Computed values

Crystal	System	Theory	Remark	Quadrupole coupling C_Q of ¹⁷O [MHz]
amorphous InGaZnO4	O atom (bonded to 3 In and 1 Zn; 2.46 Å from the defect) at an O vacancy (charge +2; the missing O was bonded to 3 In and 1 Ga; nearest metals In at 2.2 Å, Ga at 2.4 Å, In at 2.4 Å, In at 2.6 Å and Ga at 3.4 Å)	LAK on r²SCAN geometries	such values missed their lab check; a learned potential made the glass	2.38